According to rigid-ion Morse (force field), CaIrO3-type magnesium metagermanate (under biaxial strain of -1% in the (001) plane) has an energy relative to the unstrained cell of 2.455 meV/atom and a mean in-plane stress, positive in tension of -4.300 GPa.
At the DFT (PBEsol) level, tetragonal PtRhCo8 [P4/m] (under biaxial strain of +2% in the (001) plane) (remark: doubtful) shows an energy relative to the unstrained cell of 6.863 meV/atom.
According to EAM (force field), monoclinic MoWPt4 [C2/m] (under biaxial strain of -0.8% in the (100) plane) has an energy relative to the unstrained cell of 1.624 meV/atom and a mean in-plane stress, positive in tension of -2.118 GPa.
At the AM05 level, CsRbH2 [P4/mmm] (-2.4% biaxial strain in the (110) plane) shows an energy relative to the unstrained cell of 2.742 meV/atom and a mean in-plane stress, positive in tension of -0.761 GPa.
According to MS0, Sn4GeTe5 [I4/mmm] (+1.5% uniaxial strain along [001]) has an energy relative to the unstrained cell of 2.771 meV/atom and a uniaxial stress, positive in tension of 2.011 GPa.
At the PET-OMat-S (machine-learned potential) level, orthorhombic Ta6NbWC4N4 [Fmm2] (uniaxial strain ∥ [010]: +2%, transverse dimensions constant) shows an energy relative to the unstrained cell of 7.887 meV/atom and a uniaxial stress, positive in tension of 11.10 GPa.
At the DFT (PBEsol) level, CaOF [C2/m] (+3.6% biaxial strain in the (001) plane, other dimensions held) (remark: doubtful: two programs disagree under PBEsol) shows an energy relative to the unstrained cell of 15.34 meV/atom.
According to PET-OMAD-S (machine-learned potential), tetragonal HfZnBi [I4/mmm] (+4.5% [110]/[001] shear strain) has an energy relative to the unstrained cell of 4.774 meV/atom and a shear stress of 1.645 GPa.